Compound & Case & Theory & Remark & Removal energy at the easiest site found, with any ligands taken from the surface [eV] \\
\hline
β-Si$_3$N$_4$(0001) with 6.0 × 10¹⁴ F/cm² and 6.0 × 10¹⁴ NH/cm², after taking up 5.3 × 10¹⁴ HF/cm² & removal of one surface atom as NH3(g), 1.50 nm² cell & r²SCAN+rVV10 & not checked against measurements; a rebuilt layer, which a real surface needn't reach; an upper bound & 0.74 \\
initially unpassivated InP(110) with chlorine adsorbed to an areal density of 10.9 atoms/nm² & removal of one surface atom as PCl3(g), 1.47 nm² cell & RPBE//r²SCAN+rVV10 & not checked against measurements; a rebuilt layer, which a real surface needn't reach; an upper bound & 1.02 \\